Relaxed structures from a DFT study of interstitial O near the interface of amorphous HfO2 on amorphous Al2O3

They can include metastable forms and reference structures, such as a clean host or a free molecule. Learned potentials proposed many of the starting structures, and made any amorphous part.

A periodic cell (Al52Hf40O159, charge +1, net moment 1 μB), relaxed in r2SCAN:
251
Lattice="11 0 0 0 11 0 0 0 23.3476" pbc="T T T"
O 0.751 4.548 0.131
Hf 0.001 6.573 0.237
Hf 1.224 9.571 0.277
O 2.435 0.232 0.438
Hf 4.713 2.305 0.429
O 9.673 3.078 0.503
O 3.77 5.485 0.521
O 7.005 7.273 0.639
Hf 8.175 1.829 0.803
Hf 4.525 10.033 0.983
Hf 7.993 8.953 1.144
O 1.703 7.635 1.15
O 9.892 8.127 1.188
O 4.402 7.842 1.299
O 8.535 10.958 1.506
O 7.469 5.022 1.576
O 1.014 1.972 1.653
Hf 5.387 5.848 1.832
O 4.388 1.115 1.978
O 5.071 3.763 1.953
O 10.186 5.623 2.001
O 6.233 9.822 2.011
Hf 0.08 3.789 2.136
O 0.723 9.932 2.227
O 3.216 9.911 2.515
O 7.054 1.761 2.61
Hf 2.357 0.795 2.721
Hf 2.833 7.911 2.87
O 1.638 4.438 3.062
Hf 10.627 8.433 3.125
O 8.428 9.061 3.23
Hf 8.452 5.276 3.302
O 3.871 6.265 3.291
O 9.554 3.489 3.504
O 6.602 6.493 3.535
Hf 7.405 10.938 3.488
Hf 5.341 2.655 3.66
O 1.16 7.282 3.727
O 3.549 1.819 4.138
O 9.445 6.957 4.16
O 7.109 3.981 4.336
O 4.368 8.777 4.274
O 9.053 0.635 4.444
O 1.325 0.873 4.43
O 4.545 4.236 4.638
Hf 2.643 5.116 4.623
Hf 7.572 7.912 4.807
O 3.196 8.656 4.966
O 10.78 9.223 4.95
O 6.517 1.544 5.108
Hf 8.447 2.556 5.057
O 6.786 9.844 5.227
Hf 10.825 0.148 5.471
O 1.96 3.47 5.574
Hf 5.754 5.556 5.65
O 7.783 6.025 5.775
O 1.347 5.991 6.041
Hf 10.568 7.123 6.049
O 5.858 7.601 5.96
O 4.276 0.234 6.08
Hf 2.701 1.611 6.124
O 10.058 5.007 6.055
O 10.332 2.12 6.199
O 8.784 8.427 6.307
Hf 4.838 9.319 6.306
O 3.83 6.025 6.369
O 1.472 0.004 6.81
O 8.089 3.155 6.924
O 4.399 2.817 7.016
Hf 0.638 4.081 6.988
Hf 5.713 1.271 7.213
O 0.979 8.202 7.262
Hf 7.98 9.823 7.436
O 9.934 10.623 7.368
O 7.766 0.815 7.49
O 6.269 4.996 7.522
Hf 8.457 5.077 7.491
Hf 2.545 6.919 7.702
O 1.63 2.402 7.825
O 5.917 10.141 7.825
O 9.768 6.758 7.874
O 3.718 8.69 7.904
Hf 9.45 1.782 8.096
Hf 0.671 9.923 8.346
O 10.081 3.795 8.415
O 1.554 5.262 8.382
O 3.868 0.78 8.649
Hf 4.924 4.021 8.693
O 6.038 2.326 8.969
O 4.133 5.897 9.291
O 8.35 9.168 9.251
O 10.997 0.797 9.355
O 8.355 5.466 9.531
Hf 4.274 9.949 9.516
Hf 2.215 1.655 9.617
O 3.2 3.501 9.696
Hf 9.441 7.306 9.824
O 2.12 10.335 9.753
O 2.186 7.277 9.903
O 10.98 8.688 9.881
O 8.871 2.172 9.987
O 5.778 8.455 10.039
Hf 2.171 5.211 10.303
O 0.785 3.759 10.547
Hf 9.579 4.044 10.524
O 5.842 10.929 10.492
O 5.617 3.979 10.8
Hf 5.605 1.873 10.918
Hf 4.551 7.113 10.877
O 10.536 6.031 10.989
Hf 7.285 9.58 11.019
O 3.713 1.462 11.238
Hf 10.196 0.834 11.294
Hf 1.496 8.868 11.35
O 3.607 8.916 11.251
O 8.395 7.851 11.462
O 1.283 1.433 11.588
O 8.253 0.262 11.744
O 8.249 4.418 12.046
O 3.21 5.937 12
O 6.153 6.481 12.02
O 10.162 2.691 12.111
Al 6.52 4.738 12.07
O 10.976 10.095 12.095
Al 0.871 3.159 12.227
Al 2.74 1.194 12.733
O 6.479 2.075 12.717
Al 10.74 6.257 12.757
O 1.11 7.434 12.816
Al 7.503 7.322 12.957
O 6.864 9.082 12.966
O 0.646 4.763 13.087
O 2.126 10.445 13.216
Al 8.128 1.308 13.329
O 2.249 2.9 13.353
O 9.069 6.322 13.547
O 4.258 0.629 13.636
Al 2.742 6.595 13.624
O 9.831 0.717 13.669
O 6.579 4.572 13.858
Al 0.34 10.653 13.872
Al 8.369 4.523 13.98
O 3.535 8.182 13.992
Al 5.633 1.521 14.21
O 8.633 2.788 14.296
Al 3.581 10.005 14.259
O 7.029 0.446 14.523
O 4.371 5.848 14.473
Al 6.837 9.676 14.646
Al 1.525 4.082 14.672
O 6.753 7.301 14.723
O 0.869 1.191 14.882
Al 10.224 2.101 14.913
Al 4.893 7.517 15.01
Al 5.378 4.589 15.13
O 1.945 5.832 15.066
O 10.822 9.62 15.208
O 10.835 3.798 15.337
O 5.178 9.483 15.283
O 5.228 2.777 15.404
O 8.226 9.16 15.616
O 8.42 5.185 15.788
O 3.082 10.815 15.774
Al 8.205 7.286 15.88
Al 2.193 1.343 16.038
O 2.409 3.197 15.982
O 9.978 7.059 16.198
O 9.652 1.195 16.323
Al 10.249 5.174 16.427
Al 9.318 10.397 16.354
Al 0.052 8.436 16.496
O 4.296 7.323 16.674
Al 2.288 6.258 16.804
O 5.849 4.878 16.877
Al 4.341 10.302 17.003
O 1.624 7.918 17.144
Al 5.516 2.384 17.177
Al 7.636 4.66 17.331
O 0.732 5.499 17.346
O 5.323 0.706 17.365
O 7.257 2.843 17.378
O 7.355 7.155 17.475
Al 8.525 1.644 17.57
O 10.347 9.675 17.633
O 8.021 10.966 17.615
O 2.484 1.554 17.747
Al 2.533 3.393 17.776
Al 5.609 7.609 17.8
O 9.587 4.381 17.935
O 3.194 5.174 17.907
O 5.51 9.322 18.022
O 2.954 10.079 18.2
O 4.408 3.157 18.417
Al 4.907 4.97 18.45
Al 2.109 8.664 18.674
Al 6.845 10.264 18.684
O 1.163 3.548 18.945
Al 0.154 5.051 19.02
O 9.151 2.046 19.143
O 7.617 5.129 19.075
Al 2.684 0.516 19.248
O 5.331 6.576 19.171
Al 10.686 10.373 19.233
Al 8.001 6.982 19.267
O 0.848 0.636 19.549
O 9.719 6.91 19.508
O 7.617 8.861 19.507
Al 8.818 3.839 19.584
O 0.689 8.999 19.687
O 3.069 7.927 19.922
O 1.105 6.269 19.957
O 6.705 0.442 20.09
Al 0.991 2.308 20.186
O 2.744 1.998 20.297
O 5.365 4.428 20.267
Al 3.975 3.215 20.392
O 9.436 10.753 20.397
Al 8.274 1.273 20.535
O 10.258 4.255 20.543
Al 10.997 7.574 20.46
O 3.795 10.666 20.533
Al 2.686 6.321 20.747
O 7.847 3.04 20.869
Al 5.73 6.09 20.966
O 7.277 6.979 21.028
O 2.989 4.554 21.11
Al 3.99 8.911 21.11
Al 7.243 8.723 21.221
Al 5.302 0.317 21.26
O 5.062 2.254 21.449
O 5.663 9.389 21.544
Al 6.392 3.498 21.643
O 4.34 6.983 21.69
O 0.483 2.447 21.898
Al 9.523 10.596 22.143
O 0.042 8.131 22.182
O 8.47 0.996 22.317
Al 10.366 3.889 22.342
O 6.369 5.105 22.414
O 1.949 6.392 22.409
O 8.345 9.305 22.487
O 9.417 5.566 22.719
O 3.138 8.988 22.757
Al 2.512 4.609 22.887
O 0.062 10.974 22.859
O 5.254 0.399 23.053
Al 1.377 1.62 23.249
O 2.849 2.856 23.232
O 6.642 2.748 23.309
Al 7.744 5.785 23.301
Al 3.356 7.176 23.288

A periodic cell (Al52Hf40O159, charge +2), relaxed in r2SCAN:
251
Lattice="11 0 0 0 11 0 0 0 23.3476" pbc="T T T"
O 0.757 4.554 0.13
Hf 0.024 6.59 0.239
Hf 1.252 9.596 0.323
O 2.439 0.264 0.421
Hf 4.704 2.291 0.434
O 9.673 3.083 0.503
O 3.783 5.485 0.524
O 7.022 7.273 0.64
Hf 8.176 1.833 0.808
Hf 4.541 10.026 0.988
Hf 8.008 8.952 1.145
O 1.697 7.657 1.183
O 9.9 8.124 1.194
O 4.419 7.832 1.32
O 8.534 10.966 1.509
O 1.01 1.976 1.647
O 7.469 5.012 1.572
Hf 5.388 5.839 1.835
O 4.395 1.098 1.988
O 5.067 3.75 1.961
O 10.189 5.626 2.005
O 6.246 9.817 2.013
Hf 0.08 3.787 2.129
O 0.676 9.98 2.247
O 3.149 9.903 2.427
O 7.063 1.77 2.629
Hf 2.338 0.79 2.714
Hf 2.889 7.918 2.931
O 1.645 4.423 3.053
Hf 10.658 8.414 3.118
O 8.44 9.065 3.231
Hf 8.464 5.274 3.282
O 3.897 6.233 3.3
O 9.552 3.486 3.499
Hf 7.407 10.933 3.481
O 6.616 6.483 3.551
Hf 5.329 2.641 3.664
O 1.185 7.263 3.736
O 3.535 1.81 4.132
O 9.439 6.953 4.163
O 4.421 8.817 4.223
O 1.314 0.874 4.436
O 7.117 4.004 4.357
O 9.044 0.639 4.456
Hf 2.632 5.115 4.612
O 4.537 4.215 4.654
Hf 7.57 7.921 4.798
O 3.171 8.691 4.941
O 10.783 9.208 4.95
O 6.507 1.558 5.129
Hf 8.442 2.563 5.057
O 6.785 9.845 5.223
Hf 10.808 0.135 5.461
O 1.947 3.471 5.574
Hf 5.752 5.556 5.635
O 7.786 6.047 5.819
O 1.319 5.98 6.037
O 5.891 7.589 6.001
O 4.262 0.245 6.095
Hf 2.687 1.607 6.102
O 10.026 4.995 6.05
Hf 10.539 7.129 6.051
O 10.331 2.122 6.208
Hf 4.797 9.301 6.227
O 3.821 6.024 6.346
O 8.784 8.433 6.306
O 1.46 0.013 6.819
O 8.082 3.139 6.937
O 4.374 2.813 7.032
Hf 0.615 4.067 6.979
Hf 5.7 1.26 7.213
O 0.948 8.203 7.254
Hf 7.947 9.811 7.437
O 9.921 10.624 7.366
O 7.746 0.801 7.526
O 6.252 4.991 7.521
Hf 8.439 5.061 7.514
Hf 2.522 6.917 7.653
O 1.625 2.395 7.829
O 5.886 10.122 7.807
O 9.752 6.744 7.882
O 3.692 8.673 7.87
Hf 9.438 1.769 8.093
Hf 0.665 9.927 8.335
O 10.069 3.793 8.423
O 1.551 5.251 8.366
O 3.878 0.772 8.684
Hf 4.899 4.02 8.682
O 6.026 2.343 8.968
O 4.079 5.934 9.29
O 8.35 9.161 9.254
O 0.003 0.79 9.358
Hf 4.285 9.909 9.469
Hf 2.222 1.642 9.623
O 8.34 5.46 9.552
O 3.177 3.512 9.693
Hf 9.423 7.296 9.826
O 2.124 10.317 9.755
O 2.035 7.29 9.866
O 10.966 8.691 9.894
O 8.879 2.161 9.998
O 5.809 8.434 10.033
Hf 2.132 5.219 10.291
O 0.773 3.753 10.55
Hf 9.579 4.034 10.529
O 5.823 10.911 10.507
O 5.596 3.996 10.802
Hf 5.599 1.864 10.906
Hf 4.637 7.067 10.887
O 10.538 6.025 10.987
Hf 7.292 9.585 11.025
O 3.606 8.825 11.188
Hf 10.196 0.842 11.291
O 3.709 1.496 11.253
Hf 1.492 8.877 11.346
O 8.409 7.859 11.477
O 1.282 1.432 11.594
O 8.252 0.265 11.75
O 3.194 5.978 11.97
O 6.195 6.454 12.04
O 10.166 2.691 12.126
O 8.258 4.402 12.061
Al 6.53 4.7 12.083
O 10.975 10.096 12.092
Al 0.874 3.16 12.231
Al 2.739 1.201 12.739
O 6.476 2.087 12.709
Al 10.737 6.258 12.755
O 1.103 7.44 12.822
Al 7.524 7.323 12.969
O 6.857 9.075 12.969
O 0.659 4.771 13.088
O 2.132 10.435 13.2
Al 8.129 1.312 13.329
O 2.252 2.906 13.358
O 4.253 0.631 13.643
O 9.075 6.317 13.554
Al 2.715 6.62 13.602
O 9.829 0.711 13.676
O 6.581 4.561 13.872
Al 0.34 10.651 13.87
Al 8.375 4.52 13.989
O 3.541 8.185 13.981
Al 5.631 1.529 14.203
O 8.637 2.786 14.305
Al 3.581 10.006 14.261
O 7.024 0.452 14.517
O 4.371 5.843 14.454
Al 6.837 9.685 14.644
Al 1.534 4.086 14.672
O 6.756 7.292 14.728
O 0.878 1.191 14.871
Al 10.229 2.099 14.913
Al 4.899 7.521 14.996
Al 5.375 4.581 15.135
O 1.964 5.84 15.066
O 10.831 9.619 15.209
O 10.84 3.806 15.337
O 5.179 9.479 15.283
O 5.221 2.774 15.409
O 8.229 9.161 15.608
O 8.427 5.184 15.791
O 3.078 10.808 15.778
Al 8.209 7.293 15.882
Al 2.195 1.344 16.036
O 2.409 3.199 15.985
O 9.984 7.062 16.199
O 9.666 1.197 16.328
Al 10.25 5.181 16.423
Al 9.322 10.398 16.352
Al 0.059 8.44 16.502
O 4.295 7.305 16.659
Al 2.313 6.271 16.803
O 5.847 4.881 16.876
Al 4.348 10.299 17.003
Al 5.517 2.377 17.18
O 1.632 7.921 17.152
Al 7.628 4.653 17.318
O 0.735 5.517 17.346
O 5.324 0.702 17.367
O 7.259 2.842 17.374
O 7.362 7.153 17.475
Al 8.528 1.642 17.568
O 10.348 9.676 17.634
O 8.02 10.966 17.603
O 2.486 1.554 17.746
Al 2.539 3.393 17.779
Al 5.613 7.6 17.793
O 9.59 4.39 17.94
O 3.195 5.174 17.904
O 5.517 9.313 18.015
O 2.961 10.081 18.205
O 4.41 3.156 18.416
Al 4.904 4.966 18.453
Al 2.111 8.667 18.686
Al 6.852 10.262 18.68
O 1.157 3.567 18.935
Al 0.147 5.085 19.039
O 9.156 2.045 19.141
O 7.636 5.127 19.063
O 5.334 6.571 19.165
Al 10.685 10.378 19.235
Al 2.68 0.524 19.252
Al 8.02 6.996 19.261
O 0.846 0.645 19.541
O 9.744 6.883 19.493
O 7.645 8.866 19.498
Al 8.827 3.827 19.591
O 0.687 9.003 19.687
O 3.079 7.937 19.929
O 1.122 6.281 19.968
O 6.711 0.445 20.08
Al 0.974 2.321 20.18
O 2.734 2.019 20.284
O 5.379 4.429 20.261
Al 3.98 3.222 20.399
O 9.441 10.758 20.402
Al 8.279 1.27 20.54
O 10.263 4.259 20.542
Al 0.003 7.578 20.469
O 3.788 10.68 20.535
Al 2.701 6.336 20.765
O 7.85 3.038 20.87
Al 5.739 6.095 20.971
O 7.287 6.984 21.007
O 3.004 4.568 21.113
Al 3.995 8.917 21.122
Al 7.257 8.729 21.214
Al 5.31 0.32 21.255
O 5.064 2.253 21.445
O 5.674 9.396 21.513
Al 6.398 3.495 21.654
O 4.352 6.99 21.697
O 0.476 2.454 21.892
O 0.038 8.126 22.181
Al 9.534 10.598 22.151
O 8.475 0.998 22.322
Al 10.367 3.903 22.348
O 6.387 5.109 22.407
O 1.964 6.404 22.425
O 8.352 9.307 22.486
O 9.429 5.57 22.722
O 3.163 8.994 22.774
Al 2.52 4.615 22.894
O 0.074 10.969 22.862
O 5.254 0.392 23.047
Al 1.37 1.629 23.239
O 2.851 2.863 23.227
O 6.633 2.744 23.316
Al 7.758 5.785 23.305
Al 3.366 7.185 23.311

A periodic cell (Al52Hf40O159, charge +1, net moment 1 μB), relaxed in r2SCAN:
251
Lattice="11 0 0 0 11 0 0 0 23.3476" pbc="T T T"
Al 3.351 7.174 0.002
O 0.79 4.537 0.144
Hf 0.087 6.577 0.23
Hf 1.231 9.512 0.318
Hf 4.729 2.338 0.444
O 2.452 0.184 0.526
O 9.704 3.112 0.496
O 3.794 5.468 0.529
O 7.161 7.287 0.614
Hf 8.211 1.874 0.784
Hf 4.567 10.009 0.928
O 10.117 8.274 1.143
Hf 8.11 8.959 1.06
O 1.792 7.617 1.161
O 4.468 7.838 1.313
O 8.666 0.026 1.508
O 7.501 5.011 1.551
O 1.026 1.949 1.679
O 6.388 9.89 1.705
Hf 5.391 5.86 1.85
O 4.433 1.192 2.004
O 5.105 3.803 1.979
O 10.227 5.674 2.001
Hf 0.115 3.787 2.128
O 0.963 9.857 2.355
O 7.101 1.808 2.609
O 3.513 9.95 2.626
Hf 2.397 0.721 2.729
Hf 2.917 8.029 3.032
O 1.674 4.416 3.063
Hf 10.711 8.36 3.141
O 8.458 9.033 3.148
Hf 8.475 5.284 3.262
Hf 7.478 10.949 3.308
O 3.943 6.324 3.35
O 9.576 3.511 3.487
O 6.641 6.5 3.51
Hf 5.33 2.674 3.674
O 1.207 7.184 3.693
O 3.52 1.854 4.125
O 9.431 6.97 4.181
O 7.134 4.028 4.32
O 9.066 0.707 4.427
O 5.942 9.839 4.36
O 1.324 0.837 4.452
Hf 2.599 5.21 4.609
O 4.524 4.259 4.653
Hf 7.546 7.95 4.753
O 3.12 8.6 4.936
O 10.762 9.232 4.939
Hf 8.406 2.595 5.047
O 6.475 1.636 5.18
O 7.118 10.001 5.258
Hf 10.767 0.168 5.46
O 1.934 3.545 5.61
Hf 5.679 5.658 5.624
O 7.706 6.125 5.839
O 5.792 7.731 5.842
Hf 2.696 1.657 6.026
O 9.942 5.015 6.036
O 1.23 6.029 6.035
O 4.186 0.248 6.104
Hf 10.451 7.179 6.083
Hf 4.478 9.242 6.114
O 10.344 2.165 6.234
O 8.724 8.471 6.325
O 3.771 6.03 6.396
O 1.418 0.174 6.911
O 8.07 3.139 6.948
Hf 0.507 4.113 6.924
O 4.316 2.774 7.024
Hf 5.655 1.217 7.214
O 0.858 8.262 7.261
O 9.879 10.655 7.372
O 6.191 4.994 7.481
Hf 8.36 5.083 7.498
Hf 7.869 9.801 7.518
O 7.692 0.789 7.59
Hf 2.411 6.927 7.651
O 5.821 10.082 7.744
O 1.626 2.354 7.847
O 9.7 6.747 7.899
O 3.596 8.659 7.878
Hf 9.381 1.788 8.104
O 1.525 5.195 8.326
O 10.042 3.805 8.429
Hf 0.585 9.942 8.38
Hf 4.862 4.004 8.649
O 3.899 0.74 8.754
O 5.998 2.346 8.953
O 4.077 5.871 9.326
O 8.322 9.165 9.306
O 10.997 0.824 9.379
O 8.293 5.457 9.546
Hf 4.287 9.855 9.451
O 3.109 3.441 9.588
Hf 2.232 1.547 9.697
O 1.975 7.232 9.819
O 2.097 10.299 9.762
Hf 9.384 7.29 9.853
O 10.898 8.729 9.894
O 8.843 2.16 10.006
O 5.795 8.403 10.034
Hf 2.127 5.226 10.259
Hf 9.556 4.035 10.532
O 5.803 10.888 10.519
O 0.748 3.789 10.574
O 5.543 3.97 10.815
Hf 5.58 1.85 10.889
Hf 4.613 7.034 10.898
O 10.479 6.036 11.012
Hf 7.26 9.576 11.066
O 3.576 8.793 11.168
Hf 10.188 0.822 11.314
O 3.684 1.519 11.283
Hf 1.466 8.816 11.315
O 8.37 7.846 11.501
O 1.271 1.429 11.621
O 8.245 0.246 11.764
O 3.162 5.953 11.969
O 10.148 2.68 12.117
O 8.232 4.393 12.061
Al 6.5 4.668 12.093
O 6.17 6.428 12.053
O 10.989 10.085 12.1
Al 0.852 3.175 12.241
O 6.475 2.081 12.691
Al 2.726 1.208 12.781
Al 10.716 6.254 12.776
O 1.088 7.429 12.822
Al 7.492 7.298 12.989
O 6.822 9.06 12.992
O 0.611 4.764 13.114
O 2.139 10.448 13.227
Al 8.13 1.313 13.331
O 2.236 2.921 13.364
O 4.263 0.635 13.641
O 9.05 6.31 13.567
Al 2.727 6.601 13.612
O 9.837 0.709 13.67
O 6.572 4.538 13.883
Al 0.353 10.64 13.871
Al 8.363 4.513 14
O 3.543 8.181 13.978
Al 5.634 1.538 14.197
O 8.637 2.779 14.307
Al 3.587 10.006 14.265
O 7.022 0.455 14.516
O 4.367 5.837 14.453
Al 1.519 4.091 14.685
O 6.748 7.274 14.741
Al 6.829 9.689 14.659
O 0.886 1.188 14.874
Al 10.236 2.096 14.914
Al 4.89 7.505 15.002
Al 5.364 4.583 15.146
O 1.948 5.84 15.065
O 10.831 9.612 15.207
O 5.175 9.481 15.29
O 5.22 2.764 15.421
O 10.837 3.789 15.355
O 8.227 9.158 15.604
O 8.429 5.18 15.798
O 3.099 10.827 15.777
Al 8.212 7.282 15.881
Al 2.201 1.348 16.042
O 2.413 3.2 15.985
O 9.986 7.058 16.199
O 9.675 1.19 16.323
Al 10.26 5.173 16.437
Al 9.323 10.393 16.35
Al 0.062 8.433 16.501
O 4.294 7.308 16.664
Al 2.308 6.263 16.804
O 5.854 4.887 16.879
Al 4.345 10.303 17.008
O 1.636 7.919 17.146
Al 5.529 2.37 17.191
Al 7.638 4.664 17.335
O 0.751 5.498 17.342
O 5.352 0.689 17.414
O 7.266 2.846 17.37
O 7.363 7.16 17.472
Al 8.54 1.651 17.56
O 10.351 9.675 17.628
O 8.022 10.977 17.592
O 2.517 1.555 17.745
Al 2.555 3.394 17.777
Al 5.614 7.605 17.789
O 9.609 4.388 17.944
O 3.209 5.171 17.903
O 5.508 9.313 18.009
O 2.958 10.078 18.194
O 4.428 3.159 18.42
Al 4.92 4.977 18.457
Al 2.127 8.66 18.679
Al 6.824 10.297 18.656
O 1.191 3.541 18.948
Al 0.187 5.043 19.019
O 9.159 2.06 19.13
O 7.633 5.141 19.073
Al 2.705 0.513 19.248
O 5.334 6.588 19.167
Al 10.709 10.381 19.218
Al 8.013 7.007 19.259
O 0.873 0.64 19.542
O 9.73 6.929 19.504
O 7.619 8.897 19.481
Al 8.841 3.854 19.582
O 0.702 9.003 19.674
O 3.084 7.931 19.934
O 1.13 6.268 19.954
O 6.72 0.45 20.09
Al 1.019 2.306 20.197
O 2.771 1.993 20.298
O 5.374 4.452 20.263
Al 3.994 3.222 20.384
Al 0.02 7.574 20.448
O 9.471 10.791 20.379
Al 8.288 1.289 20.523
O 10.29 4.25 20.539
O 3.818 10.656 20.52
Al 2.71 6.325 20.763
O 7.867 3.054 20.862
Al 5.75 6.115 20.966
O 7.287 7.018 21.003
O 3.005 4.55 21.113
Al 4.012 8.905 21.128
Al 7.266 8.764 21.196
Al 5.303 0.348 21.251
O 5.096 2.273 21.414
Al 6.41 3.516 21.629
O 5.684 9.407 21.585
O 4.354 6.989 21.708
O 0.508 2.435 21.909
Al 9.588 10.646 22.118
O 0.11 8.116 22.161
O 8.511 1.024 22.308
Al 10.411 3.899 22.336
O 6.417 5.126 22.393
O 1.974 6.371 22.418
O 8.43 9.331 22.421
O 9.48 5.577 22.709
O 3.145 8.986 22.766
Al 2.542 4.589 22.89
O 0.115 10.977 22.887
O 5.182 0.453 23.026
O 2.857 2.828 23.233
Al 1.385 1.575 23.276
O 6.658 2.763 23.296
Al 7.803 5.771 23.286
